Computed values

ZnFeInO4 (P2/m) by r2SCAN+U+rVV10 → density 6.05 g/cm³, energy above competing phases 4 meV/atom
NaTaSe2 (P63/mmc) by r2SCAN+rVV10 → density 7.56 g/cm³, energy above competing phases 15 meV/atom, cohesive energy 4.81 eV/atom
Ir3In2S2 (R-3m) by DFT-r2SCAN → density 11.44 g/cm³, energy above competing phases 1 meV/atom, cohesive energy 4.99 eV/atom, states at Fermi level 0.55 per eV per atom
ScTi2ZnAl6 (Cmmm) by DFT-r2SCAN → density 3.79 g/cm³, energy above competing phases 16 meV/atom, cohesive energy 4.10 eV/atom, states at Fermi level 0.40 per eV per atom
CsCdSb (P63/mmc) by DFT-r2SCAN → density 4.97 g/cm³, energy above competing phases -70 meV/atom, cohesive energy 1.97 eV/atom
GdBeSi (I41md) by DFT-r2SCAN → density 6.02 g/cm³, energy above competing phases 29 meV/atom, cohesive energy 4.80 eV/atom, states at Fermi level 0.46 per eV per atom
K2BaTiS4 (I-42m) by r2SCAN+rVV10 → density 2.99 g/cm³, energy above competing phases 66 meV/atom, cohesive energy 4.42 eV/atom
KMnO2 (Pmmn) by r2SCAN+U+rVV10 → density 4.04 g/cm³, energy above competing phases 6 meV/atom
NaCuNiF6 (P42nm) by r2SCAN+U → density 4.16 g/cm³, energy above competing phases 13 meV/atom
Ti6N (P-31c) by DFT-r2SCAN → density 4.65 g/cm³, energy above competing phases 11 meV/atom, cohesive energy 5.31 eV/atom, states at Fermi level 0.74 per eV per atom
RbCuF3 (C2/c) by DFT-r2SCAN → density 4.16 g/cm³, energy above competing phases 64 meV/atom, cohesive energy 3.77 eV/atom
CsFe(SO4)2 (P-3) by DFT-r2SCAN → density 3.43 g/cm³, energy above competing phases -42 meV/atom, cohesive energy 4.54 eV/atom